First-principles data

crystal & space group & system & method & remark & result \\
\hline
Hf at the coincidence interface of Ru(0001) with β-Si3N4(0001) & - & substituting for Ru 0.9 Å from the interface plane, one solute atom per 1.58 nm², matched at 25:3 surface cells, rotated by 30°, Si3N4 strained by 2.6% and 2.6% & r2SCAN meta-GGA & not checked against measurements; an idealized interface, with no sites tried inside the Si3N4 & segregation energy ΔE$_{seg}$ from a bulk Ru substitutional site (negative if bound) -1.57 eV \\
bare Mo(110) & - & band of the symmetric Mo-C stretch of CH bonded to two C and Mo (one mode per cell) at the reacting site after the step aniline → NHPh* + H* (aniline dissociates at a bond to H), 1.1 nm² cell & DFT (PBEsol) & such values missed their lab check in r2SCAN+rVV10; the product may have lower forms & harmonic frequency 359 cm⁻¹ \\
4H-SiC(0001) with a monolayer of OH bonded atop the surface Si atoms, one per Si & - & reaction O-H* + AlMe3 → O-AlMe2* + CH4 (first ligand exchange), A$_{cell}$ = 0.98 nm² & rev-vdW-DF2//r²SCAN+rVV10 & not checked against measurements; on the hexagonally stacked one of this polytype's two terraces & adsorption energy E$_{ads}$ of the reactant (negative = exothermic) -0.68 eV; overall reaction energy ΔE (isolated reactants → isolated products) -2.26 eV; pre-desorption reaction energy E$_{rxn}$ (vs. separated reactants) -2.42 eV; desorption energy of the gas-phase product 0.15 eV \\
C_i point defect near the interface of a-HfO$_2$ on a-InGaZn$_4$O$_7$ & - & 1.7 Å into the amorphous InGaZn4O7 from interface 2, bonded to 3 O at charge +4, bonded to 2 O + 1 Zn at charge +2, Fermi level at the VBM of amorphous InGaZn4O7, against graphite & HSE06 hybrid DFT & one site in one model; not converged with the cell's size; not checked against measurements & formation energy of the defect with charge q = +4 -9.89 eV \\
PtSi & Pnma, no. 62 & cleavage along the (011) plane, MnP structure, setting with c > a > b, interlayer spacing 1.03 Å at the cut, Si termination on both surfaces & r2SCAN meta-GGA & not checked against measurements; in r2SCAN the structure is unstable, or nearly so, even before it's strained & relaxed W$_{sep}$ (1×1 cell, total for the two surfaces) 2.44 J/m²; rigid W$_{sep}$ (both faces together, unrelaxed) 2.87 J/m²; critical cleavage stress σ$_c$ for rigid separation 23.2 GPa; opening δ at σ$_{max}$ 0.45 angstrom; rigid W$_{sep}$ per broken bond 0.58 eV \\
elementary step CFO* + * → CF* + O* on Ir(100) & - & - & r²SCAN+rVV10//rev-vdW-DF2 & not checked against measurements & reaction energy with each species adsorbed separately -0.07 eV \\
amorphous mixed oxide of indium, gallium and zinc in the atomic proportions 2:3:1 & - & O atom (bonded to 2 In and 1 Ga; 3.10 Å from the defect) at an O vacancy holding one H (charge +1; as H on metal; the missing O was bonded to 2 In and 2 Ga; nearest metals Ga at 1.9 Å, In at 2.3 Å, Ga at 2.5 Å, In at 2.8 Å and Ga at 3.6 Å) & HSE06 on r²SCAN geometries & such values missed their lab check; a learned potential made the glass & ¹⁷O QCC (C_Q) 5.06 MHz \\
cubic La$_2$O$_3$ & Ia$\bar{3}$, no. 206 & Ti$_{\mathrm{i}}$ defect & HSE06 hybrid DFT & a lower state may be missing; a further charge may be stable; this method missed its lab check & most positive stable charge state 4 e; minimum stable charge q$_{min}$ 0.00 e \\